DFT results

NaErSe2 (Fd-3m) by PBE (remark: 4f levels left out) => calculated band gap 1.83 eV
Nb5Au7 (P3m1) by r2SCAN => E_form -0.13 eV atom⁻¹
Sr4FeO5 (Pmmn) by r2SCAN+U => largest atom-resolved magnetic moment 3.24 μ_B, volume magnetization μ_0M 0.00 T, energy by which FM order is favored over the best competing order -53.7 meV per magnetic atom
LaMnOsO6 (P312) by r2SCAN => calculated band gap 1.25 eV
CsCuSe (P6_3/mmc), gap: HSE06, wavelength: 589, thickness: 500 by r2SCAN with independent particles and HSE06's gap, where absorption reaches 1 per μm => E(α = 1 μm⁻¹) 1.49 eV
LiZnFeV2O8 (Cm), element: Li by r2SCAN+U => energy above the convex hull with all lithium removed 90 meV per atom
cesium cadmium triiodide (R-3m) by r2SCAN+rVV10 => magnetic moment 0.00 μ_B/atom
Hg9Cd (R32) by r2SCAN => atomic volume 27.2 Å³ per atom